Calculated properties

r²SCAN+rVV10 predicts that Ba<sub>8</sub>BiP<sub>4</sub> (space group No. 12) has a bulk modulus of 18 GPa.
r2SCAN meta-GGA predicts that K<sub>3</sub>Ti<sub>2</sub>NbO<sub>8</sub> (space group No. 164) has an effective mass of electrons of 1.50 m₀.